{"formula": "pristine copper (111) substrate", "case": "surface Cu atom (bonded to 11 Cu, and to Al of the adsorbate; 2.0 Å below the adsorbate-free surface's top heavy atom; one of 3 alike) beside the adsorbed product of the step AlMe* → Al* + Me* (earlier: AlMe3 monomer dissociates at its bond to Me, then the fragment gives Me to the face), surface coverage 1.14 nm⁻²", "xc": "r2SCAN ΔSCF on r2SCAN+rVV10 geometries", "remark": "its lab check passed, but had no case like this; the product may have lower forms", "E_B(Cu 2p3/2) (E_F = 0, calibrated to one experimental line) [eV]": 932.90, "Cu 2p3/2 chemical shift referenced to the substrate's own Cu 2p3/2 line [eV]": 0.09, "Cu 2p3/2 XPS shift due to initial-state effects, measured from the substrate's own peak [eV]": 0.08, "final-state component of the Cu 2p3/2 CLS (referenced to the substrate line) [eV]": 0.01}
{"formula": "HfSiO4/Si(001)", "case": "Si atom (bonded to 3 O at 1.62 to 1.65 Å and 1 Si at 2.39 Å; 1.2 Å from the defect's centre; 6.1 Å into the amorphous HfSiO4 from the interface) at an O vacancy (charge 0; 5.7 Å into the amorphous HfSiO4 from the interface) in a stack", "xc": "r2SCAN ΔSCF on HSE06 geometries", "remark": "atoms' shifts narrowly missed their lab check; one small model of the interface; the frozen core made Si's shifts 12% too large in test molecules; includes this model's interface dipole", "BE(Si 2p) − mean BE(Si 2p inside defect-free Si) [eV]": 2.58}
{"formula": "amorphous InGaZnO4 with 6.9 OH per nm²", "case": "band of the rock of CH3 bonded to C (mixed with the rock of CH2 bonded to C and O; the 3rd highest in wavenumber of 3 such; 4 modes per cell) at the reacting site after the step O-H* + Si(OEt)4 → O-Si(OEt)3* + EtOH, 1.2 nm² cell", "xc": "DFT-PBEsol", "remark": "such values missed their lab check in r2SCAN+rVV10; one small patch, and a learned potential made the glass; the product may have lower forms", "intensity-weighted centroid of the harmonic frequencies [cm-1]": 769}
{"formula": "amorphous Ga-Zn oxide (Ga:Zn = 1:2)", "case": "Ga atom (bonded to 4 O; 3.24 Å from the defect) at interstitial H (charge -1; as H on metal; nearest metals Zn at 1.6 Å, Zn at 2.0 Å, Zn at 2.4 Å, Ga at 2.5 Å and Ga at 2.9 Å)", "xc": "DFT-r2SCAN", "remark": "not checked against measurements; a learned potential made the glass; usually not the lowest form at this charge; includes a lasting rearrangement of the glass; without the cell's charged background, about 0.2 eV higher per unit of positive charge; with the core hole its sign may differ", "initial-state gallium 1s core-electron binding energy minus its mean value in the film without defects [eV]": -0.07, "initial-state Ga 1s core-level binding energy shift relative to the same atom in the defect-free structure [eV]": -0.36}
{"formula": "alpha-Al2O3", "case": "Ga–La complex (GaAl–LaAl), spin-1/2 center with charge -1 and roughly C1 symmetry", "xc": "DD-PBE0 on HSE06 geometries", "remark": "this charge is never the stable one", "total spin-up minus spin-down population of the Al atoms [electrons]": 0.02, "total spin-up minus spin-down population of the Ga atoms [electrons]": 0.46, "total spin-up minus spin-down population of the La atoms [electrons]": 0.00, "total spin-up minus spin-down population of the O atoms [electrons]": 0.52}
{"formula": "the reaction Ni(CH3N(CH3)CH2C(CH3)O)(dmap)* → Ni(dmap)* + CH3N(CH3)CH2C(CH3)O* on Al-terminated NiAl(100)", "case": "dmap: 1-dimethylamino-2-propoxide", "xc": "harmonic transition-state theory on optB88-vdW//rev-vdW-DF2", "remark": "the same calculation in rev-vdW-DF2 missed its lab check on barriers; close to its periodic image, so may depend on the cell's size; an earlier saddle may be higher", "log10 of the forward rate constant in s⁻¹ at 200 °C": 6.5, "log10 of the forward rate constant in s⁻¹ at 300 °C": 7.6, "log10 of the forward rate constant in s⁻¹ at 400 °C": 8.4}
{"formula": "antipolar Pbca ZrO2 (001) slab in vacuum (6 cation layers)", "case": "indexed on a 10.1 × 5.3 × 5.1 Å cell, bare, doped with 2 N for O and 1 O vacancy per 53 Å² cell, dopants in the outermost cation layer", "xc": "r2SCAN+rVV10", "remark": "not checked against measurements; includes a lasting rearrangement of the host", "average change in bond vectors upon doping, cation layer 1 counted from the surface near the dopants [Å]": 0.69, "average change in bond vectors upon doping, cation layer 2 counted from the surface near the dopants [Å]": 0.38, "average change in bond vectors upon doping, cation layer 3 counted from the surface near the dopants [Å]": 0.17, "average change in bond vectors upon doping, cation layer 4 counted from the surface near the dopants [Å]": 0.03, "average change in bond vectors upon doping, cation layer 5 counted from the surface near the dopants [Å]": 0.01, "average change in bond vectors upon doping, cation layer 6 counted from the surface near the dopants [Å]": 0.01}
{"formula": "amorphous Al2O3 on amorphous InGa3Zn2O8", "case": "Al atom (bonded to 5 O at 1.76 to 2.04 Å; 2.2 Å from the defect's centre; 2.5 Å into the amorphous Al2O3 from the interface) at an O vacancy (charge +2; 1.9 Å into the amorphous Al2O3 from the interface) in a stack", "xc": "HSE06 ΔSCF", "remark": "atoms' shifts narrowly missed their lab check; one small model of the interface; the frozen core made Al's shifts 12% off in test molecules", "ΔE_B(Al 2p) referenced to the average line position inside the a-Al2O3 layer without the defect [eV]": 1.45}
{"formula": "O on N's site near the interface of Al2O3 on GaN(0001)", "case": "6.1 Å into the GaN from interface 2, the N face, (000-1), of GaN against Al2O3, at a site bonded to 4 Ga", "xc": "HISS", "remark": "one site in one model; shallow levels aren't counted", "equilibrium defect charge state across the full band gap of GaN [e]": 1}
{"formula": "bilayer GaSe-structure In2SSe in AbbA CbbC stacking with S faces meeting at the interface (Se-In-In-S below, S-In-In-Se above)", "case": "stacking sequence read from the bottom up, capital letters denote anions", "xc": "r2SCAN+rVV10", "remark": "not checked against measurements", "stacking energy relative to AbbA BaaB [meV per unit cell]": 5.71, "distance from the top atomic plane of the lower layer to the bottom atomic plane of the upper layer [Å]": 2.952, "rigid-layer shear (C) mode frequency [cm-1]": 15.1, "ω_LBM (rigid layers) [cm-1]": 23.6}
{"formula": "clean aluminum (111) surface", "case": "reaction NH2* → NH* + H* (ligand's decomposition on a metal; following NH3 → NH2* + H), in-plane supercell area 1.10 nm²", "xc": "rev-vdW-DF2//r2SCAN+rVV10", "remark": "not checked against measurements", "reaction energy [eV]": -0.30}
{"formula": "non-crystalline In–Ga–Zn oxide with [In]:[Ga]:[Zn] = 2:1:2", "case": "In atom (bonded to 6 O; 3.78 Å from the defect) at an O vacancy holding one H (charge -1; as H on metal; the missing O was bonded to 3 In and 1 Ga; nearest metals Ga at 1.8 Å, In at 2.2 Å, In at 2.4 Å, In at 2.5 Å and Ga at 3.4 Å)", "xc": "HSE06 on r2SCAN geometries", "remark": "such values missed their lab check, which had only other elements; a learned potential made the glass; it may ionize in a larger cell; metals trap two of the electrons, and in HSE06 such forms are almost never as stable as charge +1", "QCC C_Q for In-115 [MHz]": -278}
{"formula": "vitreous GeSe", "case": "reaction Ge-Se + NH3 → Ge-NH2 + H-Se of one molecule with one Ge-Se bond, representative scissile bond of 2.4 Å, attacked Ge center 4-fold coordinated by Se, departing Se 2-fold by Ge with a bond angle of 98°", "xc": "PBE0-D3(BJ) on r2SCAN+rVV10 geometries", "remark": "the same calculation in r2SCAN+rVV10 missed its lab check on reaction energies; a learned potential made the glass", "reaction energy relative to the gas-phase molecule and the pristine glass (negative = exothermic) [eV]": 1.13}
{"formula": "amorphous SiO2 slab bearing 4.1 OH per square nanometer of surface", "case": "band of the N-C stretch of CH3 bonded to N (mixed with the N-C stretch of CH2 bonded to C and N; the highest in wavenumber of 3 such; one mode per cell) at the reacting site after the step O-H* + Hf(NEtMe)4 → O-Hf(NEtMe)3* + HNEtMe, 1.5 nm² per periodic cell", "xc": "r2SCAN+rVV10", "remark": "not checked against measurements; one small patch, and a learned potential made the glass; the product may have lower forms", "integrated IR absorption intensity per cell, polarised along the surface normal [km/mol]": 24}
{"formula": "InAl3As4", "sg": "P-43m", "case": "Ru on In's site, an ordered alloy", "xc": "r2SCAN with HSE06 band edges", "remark": "a charge may not be stable", "lowest stable charge state q [e]": -2}
{"formula": "bare C54-TiSi2(001)", "case": "C atom (bonded to H, C and 2 Co, and to Ti of the surface) of intact adsorbed dicobalt hexacarbonyl tert-butylacetylene, coverage 0.64 per nm²", "xc": "r2SCAN ΔSCF on r2SCAN+rVV10 geometries", "remark": "its lab check passed, but had no case like this; the thin slab distorts; the surface is metastable, as it has a lower form; partly dissociated, with a bond stretched by over 18%", "E_B(C 1s) (E_F = 0, calibrated to one experimental line) [eV]": 283.51}
{"formula": "RhSi", "sg": "Pnma", "case": "V_Rh–C complex", "xc": "PBEsol on rescaled r2SCAN geometries", "remark": "not checked against measurements", "common logarithm of the vacancy content per matrix atom that puts half of the C in C–vacancy complexes at 100 °C": -24.4, "common logarithm of the vacancy content per matrix atom that puts half of the C in C–vacancy complexes at 400 °C": -13.7, "common logarithm of the vacancy content per matrix atom that puts half of the C in C–vacancy complexes at 800 °C": -8.6}
{"formula": "reaction Pt(MeCp)(CH3)2* → Pt(CH3)2* + (MeCp)* on Si-terminated PtSi(011) (axes b < a < c)", "xc": "harmonic transition-state theory on r2SCAN+rVV10//rev-vdW-DF2", "remark": "the same calculation in rev-vdW-DF2 missed its lab check on barriers", "log10 of the forward rate constant in s⁻¹ at 200 °C": 9.6, "log10 of the forward rate constant in s⁻¹ at 300 °C": 10.2, "log10 of the forward rate constant in s⁻¹ at 400 °C": 10.6}
{"formula": "H interstitial near Si3N4 on both polar faces of GaN", "case": "2.3 Å from interface 1 on the GaN side, Ga-polar GaN(0001)/Si3N4, bound to 1 N in the +1 charge state and 2 Ga in the -1 state", "xc": "DFT-r2SCAN", "remark": "one site in one model; a metastable level in HSE06; the same calculation in HSE06 missed its lab check", "0/-1 trap level above the GaN valence band edge [eV]": 1.36}
{"formula": "polar orthorhombic (Pca2_1) HfO2, Al on 3.12% of cation sites, Sc on 3.12% of cation sites, compensating O vacancies on 1.56% of O sites", "case": "at zero stress, single quasirandom Hf30AlScO63 supercell without domain walls, tensor axes: 1 long axis, 3 along P (P = 0 in fluorite)", "xc": "DFT-r2SCAN", "remark": "not checked against measurements", "piezoelectric tensor component d33 [pm/V]": -2.3, "piezoelectric tensor component d31 [pm/V]": -3.3, "piezoelectric tensor component d32 [pm/V]": -1.4, "piezoelectric tensor component d15 [pm/V]": -2.5, "piezoelectric tensor component d24 [pm/V]": 6.3, "d33,f with in-plane substrate clamping, along c [pm/V]": -3.68}
{"formula": "ZB GaAs", "case": "As–vacancy complex (AsGa–VGa), charge 0, spin 1/2, about C1 symmetry, nucleus: As with 3 Ga at 2.43 to 2.46 Å, with the most spin", "xc": "DFT-HSE06", "remark": "probably depends on the cell's size; rough, as it's sensitive to the k-mesh", "eQV_zz/h at the ⁷⁵As nucleus [MHz]": 91.2, "quadrupolar asymmetry parameter η_Q": 0.14}
{"formula": "w-AlN", "case": "S–Zr complex (SN–ZrAl), charge 0, spin 1, about C3v symmetry, nucleus: Al with 4 N at 1.87 to 1.96 Å, 2.76 Å from the atom with the most spin, mean of 3 alike", "xc": "PBEsol on HSE06 geometries", "e²qQ/h of ²⁷Al [MHz]": -4.00, "integrated spin magnetization in the atom's Voronoi volume [electrons]": 0.053}
{"formula": "β-Ga2O3", "case": "C–H complex (C(O)–H(i)), at the O site with 3 Ga neighbors (average distance 1.91 Å), spin moment 1 μB in the 0 charge state and 0 μB in the -1 charge state", "xc": "r2SCAN + one-dimensional multiphonon theory with HSE06 coupling", "remark": "one charge is never the lowest (negative U); the host also self-traps holes; other routes probably dominate; such values missed their lab check badly, and real capture can be far faster", "hole capture cross section by direct multiphonon emission at 300 K for the defect in charge state -1 [cm²]": 5.9e-16}
{"formula": "hydroxylated hexagonal La2O3(0001) surface at a coverage of 10.0 OH nm⁻²", "case": "C atom (in C8H24N4Ta; bonded to 3 H and N; one of 8 alike) of the adsorbed product of the step O-H* + Ta(NMe2)5 → O-Ta(NMe2)4* + HNMe2, surface coverage 0.83 nm⁻²", "xc": "PBEsol ΔSCF on r2SCAN+rVV10 geometries", "remark": "not checked against measurements; one of several forms of this termination; the surface is metastable, as it has a lower form; the product may have lower forms; a little less sure, as it converged slowly", "core-level C 1s binding-energy shift relative to C bonded to 3 H and N in gaseous Ta(NMe2)5 [eV]": -1.35}
{"formula": "gaseous Mg(tBu)2⁺", "case": "doublet, cation of: bis(tert-butyl)magnesium", "xc": "ωB97X-D3(BJ)", "Mg Hirshfeld charge [e]": 0.69, "least positive Hirshfeld charge on one tert-butyl ligand [e]": -0.01, "most positive Hirshfeld charge on one tert-butyl ligand [e]": 0.33, "Hirshfeld atomic spin population of magnesium": 0.00, "lowest Hirshfeld spin population on one tert-butyl ligand": 0.24, "highest Hirshfeld spin population on one tert-butyl ligand": 0.76}
{"formula": "IrAl", "sg": "Pm-3m", "case": "vacancy-mediated Hf diffusion, substituting for Al, as a complex with a vacant Al site", "xc": "DFT-r2SCAN", "remark": "not checked against measurements; the ideal crystal is unstable in this method", "solute–vacancy binding energy (positive = attractive) [eV]": 0.20}
{"formula": "an O vacancy near the interface of amorphous Y2O3 on amorphous SiO2", "case": "3.7 Å into the amorphous Y2O3 from interface 1, at a site bonded to 3 Y, Fermi level at the VBM of amorphous Y2O3, against O2 molecules", "xc": "HISS", "remark": "one site in one model; not checked against measurements", "E_f (q = +1) [eV]": 1.88, "E_f (q = 0) [eV]": 6.42}
{"formula": "rutile SnO2", "sg": "P42/mnm", "case": "Ta on Sn's site next to Zn on Sn's site, charge +1, spin 1, about C1 symmetry, nucleus: Sn with 6 O at 2.02 to 2.19 Å, 4.93 Å from the atom with the most spin", "xc": "DD-PBE0 on HSE06 geometries", "integrated spin magnetization in the atom's Voronoi volume [electrons]": -0.007}
{"formula": "(-111)-oriented monoclinic HfO2 after surface hydroxylation (2.3 × 10¹⁴ terminal and 2.3 × 10¹⁴ bridging OH groups/cm²)", "case": "surface Hf atom (bonded to 6 O, and to Cl of the adsorbate; 1.9 Å below the adsorbate-free surface's top heavy atom; one of 2 alike) beside intact adsorbed SnCl4, surface coverage 0.76 nm⁻²", "xc": "r2SCAN ΔSCF on r2SCAN+rVV10 geometries", "remark": "its lab check passed, but had no case like this; a bond of the surface opens; less sure for a transition metal in a compound", "Hf 4f7/2 chemical shift referenced to the substrate's own Hf 4f7/2 line [eV]": 0.00, "Hf 4f7/2 XPS shift due to initial-state effects, measured from the substrate's own peak [eV]": -0.03, "final-state component of the Hf 4f7/2 CLS (referenced to the substrate line) [eV]": 0.03}
{"formula": "Zn2SnO4", "sg": "P4122", "case": "Na dopant on a Zn site (NaZn), site 4a, first coordination shell 6 × O, average site–O distance 2.12 Å", "xc": "DFT-HSE06", "remark": "a lower state may be missing; a further charge may be stable; not checked against measurements", "lowest stable charge state q [e]": -1}
{"formula": "SiHSiH/Ir(100) adsorption system", "xc": "r2SCAN+rVV10//rev-vdW-DF2", "remark": "the same calculation in rev-vdW-DF2 missed its lab check; some starts fell apart, so it may be short-lived", "formation energy ΔE_f with respect to gaseous SiH4 and H2 [eV]": -3.82}
{"formula": "non-crystalline In–Ga–Zn oxide with [In]:[Ga]:[Zn] = 1:3:6", "case": "O atom (bonded to 1 Ga and 3 Zn; 3.19 Å from the defect) at an O vacancy (charge +2; the missing O was bonded to 2 Ga and 1 Zn; nearest metals Ga at 1.8 Å, Zn at 1.9 Å, Ga at 2.7 Å, In at 3.1 Å and Zn at 3.1 Å)", "xc": "DFT-r2SCAN", "remark": "not checked against measurements; a learned potential made the glass; without the cell's charged background, about 0.2 eV higher per unit of positive charge; with the core hole its sign may differ", "initial-state oxygen 1s core-electron binding energy minus its mean value in the film without defects [eV]": -0.21, "initial-state O 1s core-level binding energy shift relative to the same atom in the defect-free structure [eV]": -0.01}